First-principles data

With PBE, we obtain for the (111) surface of fluorite-type CoSi2 (Fm-3m) (12.3 Å film) (remark: doubtful: it includes the strain energy of another functional's geometry) a surface energy per unit area of 1.51 J m-2.
With rev-vdW-DF2, we obtain for the (110) surface of HfZrC2 (P4/mmm) (6.9 Å film) (remark: doubtful: it includes the strain energy of another functional's geometry) a surface energy per unit area of 2.02 J m-2.